formula & symmetry & system & functional & remark & result \\
\hline
Ru(0001) surface with a 1/4 ML p(2×2) oxygen adlayer in hcp hollow sites & - & Cl atom (bonded to 3 Ru of the surface) of reacted SiH2Cl2 (split into ClHSi (on O and Ru), H (on Ru) and Cl (on Ru)), coverage 0.99 × 10¹⁴ cm⁻² & PBEsol ΔSCF on r²SCAN+rVV10 geometries & its lab check passed, but had no case like this; other products may be lower & binding energy E$_{b}$ of the chlorine 2p3/2 level with respect to the Fermi energy after calibration to one experimental line 198.68 eV \\
cubic InAs & F-43m & boron on an indium site at a coherent twin boundary (CTB) on (111), rotation twin, q = 0 & PBEsol on r²SCAN geometries & not checked against measurements & segregation energy at the site closest to the fault plane (negative = bound) 0.042 eV; E$_{seg}$ at the most stable site near the fault, negative for binding -0.023 eV \\
SiCl$_{4}$(ads) → SiCl$_{3}$(ads) + Cl(ads) on Si-terminated tetragonal WSi$_{2}$(112) & - & - & optB88-vdW//rev-vdW-DF2 & not checked against measurements & reaction energy with each species adsorbed separately -1.52 eV \\
Zr-substituted InGaZnO$_{4}$ (R3m, 25% of the Ga sublattice, 3.1×10²¹ cm⁻³) & - & Ga and Zn ordered into separate layers, periodic impurities in the neutral charge state, lattice vectors from r2SCAN before doping, SOC off & LAK on r²SCAN geometries & the same calculation in HSE06 missed its lab check; the Fermi level is uncertain & ε$_{F}$ − ε$_{v}$ 4.088 eV; doping-induced increase in optical bandgap 2.115 eV \\
A-type La$_{2}$O$_{3}$ & - & Al$_{La}$ defect, charge -1, spin 1/2, about Cs symmetry, nucleus: La with 7 O at 2.32 to 2.73 Å, 3.86 Å from the atom with the most spin, mean of 2 alike & r²SCAN on HSE06 geometries & the cell is far too small for this state & spin density integrated over the atom's Voronoi cell 0.007 electrons \\
a-SiO$_{2}$ substrate with 4.1 Si-CH$_{3}$ sites per square nanometre & - & RuO4 adsorbed, 1.45 nm² periodic slab model & r²SCAN+rVV10 & a lower, reacted state exists; one patch of a glass that a learned potential made; the slab may have a lower form & change in the cell's dipole moment on adsorption (positive if its positive end points outward) -0.06 e Å; ΔE$_{ZPE}$ of adsorption 0.02 eV; harmonic-limit adsorption entropy at 250 °C, 1 bar -138 J/(mol K) \\
polar Pca2₁ phase of ZrO$_{2}$ with 6.25 cat.% Al and compensating vacancies on 1.56% of O sites & - & Zr$_{30}$Al$_{2}$O$_{63}$ SQS (one configuration), (111) film strained biaxially by -1%, collective polarization reversal, anions crossing the cation planes, Pbcm-mediated & r²SCAN+rVV10 & the polar phase is strongly distorted & mean anion–cation relative displacement 0.778 Å; effective anion charge averaged over the switching path -2.01 e \\
tetragonal Sc$_{2}$BC$_{2}$ & I4/mmm & after r2SCAN structural relaxation & PBEsol & - & average Fermi velocity 4.57 ×10⁵ m/s \\
amorphous-phase Mo$_{54}$Si$_{36}$O$_{10}$ & - & liquid-quenched, without atomic vibrations & PBEsol + Kubo-Greenwood & the same calculation in r2SCAN missed its lab check on glasses; a learned potential made the glass & residual (temperature-independent) part of the resistivity 188 uOhm cm \\
RuCp2 adsorbed on Co(0001), with a full layer of H in fcc hollows & - & associative (non-dissociative) adsorption at 1.19 nm⁻² & r²SCAN+rVV10 & - & total Bader charge summed over the adsorbate atoms, net of nuclear charge 0.02 e; adsorption-induced work function change -0.41 eV; absolute Hirshfeld spin moment of the adsorbate 0.01 μ_B \\
hexagonal ZnO & P6$_{3}$mc & edge-type threading dislocation, Burgers vector 1/3⟨11-20⟩, line along [0001], glide plane (1-100), core structure: 8 ring, dipole array with cores 18 Å apart & HSE06 on r²SCAN geometries & this method missed its lab check & E$_{HOMO}$ − E$_{VBM}$(bulk), with bulk E$_{g}$ = 2.54 eV 0.21 eV; lowest unoccupied level relative to the bulk VBM (bulk band gap 2.54 eV) 2.44 eV \\
the reaction AlHCl* → AlCl* + H* on NiAl(110) & - & - & non-spin-polarized r²SCAN+rVV10//rev-vdW-DF2 & the same calculation in rev-vdW-DF2 missed its lab check; these minima needn't be the lowest & activation barrier of the forward step, referenced to the local minimum just before the saddle point 0.057 eV; E$_{a}$,rev from the local minimum directly following the TS 0.171 eV \\
amorphous Al$_{2}$O$_{3}$ with 7.2 OH/nm² & - & full inhibitor layer of (3-aminopropyl)triethoxysilane (bound by APTES + OH* → SiC9H22NO3* + H2O), 1.11 nm² periodic slab, molecular surface concentration 2.7 nm⁻² & r²SCAN+rVV10 & another form of the layer is likelier; one patch of a glass that a learned potential made; some protons have moved; the full layer is unfavourable at 200 °C and 100 Pa; the slab has a lower form & mean N-Al bond length to the surface 2.01 Å; mean charge of a molecule's largest adsorbed fragment from Bader analysis -0.56 e; dipole moment change per cell with respect to the uninhibited surface (positive end outward = positive) 0.62 e Å \\
W2/Cu(100) & - & lowest-lying isomer found, unreacted with the support & r²SCAN+rVV10 & this method missed its lab check & energy released per atom when isolated adatoms aggregate into the cluster (positive if exothermic) 1.51 eV; E_(N−1) + E$_{1}$ − E$_{N}$ (adsorbed clusters and isolated adatom) 3.03 eV; excess energy per atom relative to the bulk metal 3.31 eV; cohesive energy per atom of the adsorbed cluster, including its bonding to the surface, vs. free atoms (positive = bound) 5.04 eV \\
diamond cubic Si & Fd-3m & N on Si's site next to Sb on Si's site, charge 0, C3v symmetry & RPBE at r²SCAN's lattice & - & average N–Si bond length (3 bonds of the defect N, 64-site supercell, single k-point) 1.851 Å \\
ligand dissociation step *Al(N(CH$_{3}$)$_{2}$)3 → *Al(N(CH$_{3}$)$_{2}$)2 + *N(CH$_{3}$)$_{2}$ over the Al–Rh-terminated RhAl (110) facet & - & - & r²SCAN+rVV10//rev-vdW-DF2 & this method puts whole depositions too far uphill & reaction energy with each species adsorbed separately -0.08 eV \\